First-principles data

4H-SiC (P63mc), Rh on Si's site, on the 2b site with 4 C neighbours at a mean 1.89 Å
functional: DD-RSH-CAM
distance from the Rh atom to its nearest neighbour, C (charge +1): 1.95 Å
displacement of the Rh atom from the lattice site (charge +1): 0.02 Å
distance from the Rh atom to its nearest neighbour, C (charge 0): 1.98 Å
displacement of the Rh atom from the lattice site (charge 0): 0.02 Å
distance from the Rh atom to its nearest neighbour, C (charge -1): 2.00 Å
displacement of the Rh atom from the lattice site (charge -1): 0.02 Å